Simulation summary

Compound  Space group  Case  Method  Remark  Result
Fe2CoPt3Ni2  Cmmm  -  SevenNet-0 (machine-learned potential)  -  volume 12.9 A^3/atom
Fe3PdPt3Ni5  Pmmm  -  GGA-PBEsol  -  volume 12.3 A^3/atom
monoclinic Al8Te3Se3S2  Pm, monoclinic  -  PET-OMAD-S+D3(BJ) (machine-learned potential)  without LO-TO splitting  maximum zone-center phonon frequency (no LO-TO splitting) 456 cm^-1
hexagonal MnGa2SiO6  P-6m2, hexagonal  -  GGA-PBE  -  magnetization M 0.45 Bohr magnetons per atom
tetragonal FeRu  P4/nmm, tetragonal  -  GGA-PBEsol  -  volume 12.2 A^3/atom
tetragonal NbWCr2N2  P4mm, tetragonal  -  GGA-PBEsol  -  DOS within ~0.2 eV of EF 0.404 states/eV per atom
trigonal Ga3Al2BN6  P3m1, trigonal  -  PW91  -  computed smallest valence-to-conduction band gap at the same k-point 2.943 eV
MoSe2  -  sheet, +1% uniaxial strain along a shortest lattice vector  GGA-PBEsol  -  min. optical phonon freq. at Γ (imag. as negative) 167.2 cm^-1
monoclinic InCuH2O2  C2, monoclinic  at a pressure of 4 GPa  GGA-PBEsol  -  longest H bond length in the first coordination shell 0.989 Å; volumetric change -8.695 %
Zn4Te3S  P-43m  -2.4% biaxial strain in the (001) plane, other dimensions held  PBE+D3(BJ)  doubtful  electron effective mass m* 0.24 mₑ
orthorhombic CoNiSi2  Pmc2_1, orthorhombic  at a pressure of 12 GPa  LDA  -  DOS within ~0.2 eV of EF 0.330 states/eV per atom
tetragonal Ta4BC  P4/nbm, tetragonal  -  PET-OMAD-S (machine-learned potential)  -  E_form -0.38 eV/atom
monoclinic InSb3Se2Te4  Cm, monoclinic  -  PET-OMat-S+D3(BJ) (machine-learned potential)  -  Voigt–Reuss–Hill shear modulus 14.55 GPa; E_VRH 38.22 GPa; Voigt-Reuss-Hill Poisson ratio ν_VRH 0.313
Cu4In3GaO8  P2/m  at 6 GPa  r2SCAN0  -  computed smallest valence-to-conduction band gap at the same k-point 3.069 eV
rhombohedral Ag4FeCo3O8  R-3m, rhombohedral  -  PBE+U  -  volume 11.0 A^3/atom
monoclinic InGa2AlO6  Cm, monoclinic  ε_[100] = -1%, uniaxial  GGA-PBE  -  directionally averaged hole effective mass (harmonic mean) 2.977 mₑ; energy relative to the unstrained structure 0.540 meV atom⁻¹; uniaxial stress (+ tensile, − compressive) -1.334 GPa